Simulation summary

formula & symmetry & method & (ρλ)_max (worst transport axis) [×10⁻¹⁶ Ω m²] \\
\hline
Zr2Cr4Si5 & Ibam & r2SCAN meta-GGA & 68.2 \\
orthorhombic Au$_3$Si & #59 & r2SCAN meta-GGA & 18.7 \\